Computed values

When orthorhombic RhLaGe2 (Immm) is calculated with r²SCAN, the E_f is -0.9 eV per atom.
When hexagonal SnRhCa (P-62m) is calculated with r²SCAN, the E_f is -0.7 eV per atom.
We ran r²SCAN on hexagonal Sn2PdTi6 (P-62m) and found that its E_f is -0.3 eV per atom.
We ran r2SCAN+rVV10 on monoclinic IrTiTe4 (P2/m) and found that its E_f is -0.5 eV per atom.
When MgAl2Te4 (I-42m) is calculated with r2SCAN+rVV10, the E_f is -0.7 eV per atom.
When rhombohedral Zn3Pd2Ni2 (R-3m) is calculated with r²SCAN, the E_f is -0.3 eV per atom.
We ran r2SCAN+rVV10 on monoclinic C4H6N6O5 (P21) and found that its E_f is -0.2 eV per atom.
When Pb2GeI6 (R-3m) is calculated with r2SCAN+rVV10, the E_f is -0.6 eV per atom.